Simulation summary

At the GGA-PBEsol level, GaAlNAs in P2221 ((010) plane strained biaxially by +2%) (remark: doubtful: the average over energy may be far from the value at the Fermi level itself, and can even change the other way) shows a density of states within about 0.2 eV of the Fermi level of 0.177 states/eV per atom.

At the HSE12s level, rhombohedral bismuth in R-3m shows a density of states within about 0.2 eV of the Fermi level of 0.047 states/eV per atom.

At the HSE06 level, CuAl2Se4 in I-42m shows a density of states within about 0.2 eV of the Fermi level of 0.423 states/eV per atom.

According to r²SCAN, Sr2PtZnN in P4/mmm has a density of states within about 0.2 eV of the Fermi level of 0.618 states/eV per atom, a Drude plasma energy (mean over directions) of 5.198 eV, a Drude plasma energy (in the basal plane) of 4.070 eV, a Drude plasma energy (along c) of 6.923 eV, a resistivity times mean free path, ρλ (mean over directions) of 12.08 10⁻¹⁶ Ω m² and a resistivity times mean free path, ρλ (in the basal plane) of 19.79 10⁻¹⁶ Ω m².

According to optB88-vdW, Sr2Pd2Ag in Immm (+1.5% shear strain between [010] and [100]) has a density of states within about 0.2 eV of the Fermi level of 0.333 states/eV per atom.

At the WC level, Sc4ZrO4 in I4/m (on the lattice of Sc4ZrN4) shows a density of states within about 0.2 eV of the Fermi level of 0.526 states/eV per atom.

At the r2SCAN+rVV10 level, MoNi in P4/nmm shows a density of states within about 0.2 eV of the Fermi level of 1.143 states/eV per atom and a mean Fermi velocity of 2.203 10⁵ m/s.

At the vdW-DF3-opt2 level, HfTiAg in P4/nmm shows a density of states within about 0.2 eV of the Fermi level of 0.504 states/eV per atom.

According to SOGGA, BaSr2AlO in P4/mmm (on the lattice of BaSr2InO) has a density of states within about 0.2 eV of the Fermi level of 0.845 states/eV per atom.

According to HISS, WIrTiAl in F-43m (at the lattice parameters of NbIrTiAl) has a density of states within about 0.2 eV of the Fermi level of 0.356 states/eV per atom, a spin polarisation near the Fermi level of -81.12 % and a largest spin moment on one atom of 1.554 μB.

At the GGA-PBEsol level, Cu3Au-type VIr3 (under uniaxial strain of -1.5% in the [001] direction) shows a density of states within about 0.2 eV of the Fermi level of 0.558 states/eV per atom, a mean Fermi velocity of 4.751 10⁵ m/s, an energy relative to the unstrained cell of 4.261 meV/atom and a uniaxial stress, positive in tension of -6.704 GPa.

According to SCAN, ordered Hf0.5Zr0.5Se1.5Te0.5 in P3m1 has a density of states within about 0.2 eV of the Fermi level of 0.163 states/eV per atom.